r²SCAN gives H-phase Ti₂AlN a formation energy of -1.29 eV per atom.
r²SCAN gives CsBaBi (Pnma) a formation energy of -0.93 eV per atom.
r²SCAN gives Cu₄AlSi (P3m1) a formation energy of -0.06 eV per atom.
r²SCAN gives Ca₆MgNiPt (Immm) a formation energy of -0.30 eV per atom.
r2SCAN+rVV10 predicts that Sc₂₅Pt₄Au₂₁Sn₂₁Sb₄ (R3m) has a formation energy of -0.92 eV per atom.
revTPSS gives Sr₃AuSi₃ (C2/m) a formation energy of -0.58 eV per atom.
r²SCAN gives ZrN (P6₃/mmc) a formation energy of -1.96 eV per atom. In experiments on ZrN (Fm-3m), the formation enthalpy is -87 kcal/mol (298 K).
HSE06 gives CaNbO₃ (Pnma) a formation energy of -2.87 eV per atom.
r²SCAN predicts that Zn₂SnSiN₄ (Pc) has a formation energy of -0.52 eV per atom.
r2SCAN+rVV10 predicts that MgNb₂O₄ (Pmma) has a formation energy of -2.78 eV per atom.
r2SCAN+rVV10 gives BiAsO₄ (C2/c) a formation energy of -1.37 eV per atom. Measurements on BiAsO4 (phase not stated) find a formation enthalpy of -795.21 kJ/mol (298.15 K).
r²SCAN predicts that MgSe₂ (Pnnm) has a formation energy of -0.95 eV per atom.